Calculations on amorphous In16Se73S11 with r2SCAN+rVV10 (remark: a learned potential made the glass; this method failed its lab check; its conductivities tend to be low) yield an Allen–Feldman thermal conductivity κAF at T = 100 K of 0.139 W m⁻¹ K⁻¹, an Allen–Feldman thermal conductivity κAF at T = 150 K of 0.146 W m⁻¹ K⁻¹, an Allen–Feldman thermal conductivity κAF at T = 200 K of 0.149 W m⁻¹ K⁻¹, an Allen–Feldman thermal conductivity κAF at T = 250 K of 0.150 W m⁻¹ K⁻¹, an Allen–Feldman thermal conductivity κAF at T = 400 K of 0.152 W m⁻¹ K⁻¹ and an Allen–Feldman thermal conductivity κAF at T = 500 K of 0.152 W m⁻¹ K⁻¹.

With HSE06, we obtain for the point defect Ir_Zr in a-O-Zr (33.3 at.% Zr, balance O) (remark: this method missed its lab check; a learned potential made the glass) a std. dev. over sites, vertical level vs. VBM, +1 → 0 of 0.42 eV, a std. dev. over sites, vertical level vs. VBM, 0 → +1 of 0.30 eV, a std. dev. over sites, vertical level vs. VBM, 0 → -1 of 0.24 eV, a std. dev. over sites, vertical level vs. VBM, -1 → 0 of 0.32 eV, a std. dev. over sites, vertical level vs. VBM, -2 → -1 of 0.16 eV and a std. dev. over sites, vertical level vs. VBM, -2 → -3 of 0.23 eV.

With r2SCAN with HSE06's shift, we obtain for a-Al0.76Y0.24Ox (remark: a learned potential made the glass) a calculated Tauc bandgap Eg of 5.831 eV and a RI at 633 nm of 1.761.

Calculations on a-Si0.6P0.3Al0.1O2.1 with r2SCAN+rVV10 (remark: a learned potential made the glass; this method failed its lab check; its conductivities tend to be low) yield an Allen–Feldman thermal conductivity κAF at T = 100 K of 0.438 W m⁻¹ K⁻¹, an Allen–Feldman thermal conductivity κAF at T = 150 K of 0.597 W m⁻¹ K⁻¹, an Allen–Feldman thermal conductivity κAF at T = 200 K of 0.708 W m⁻¹ K⁻¹, an Allen–Feldman thermal conductivity κAF at T = 250 K of 0.789 W m⁻¹ K⁻¹, an Allen–Feldman thermal conductivity κAF at T = 400 K of 0.937 W m⁻¹ K⁻¹ and an Allen–Feldman thermal conductivity κAF at T = 500 K of 0.991 W m⁻¹ K⁻¹.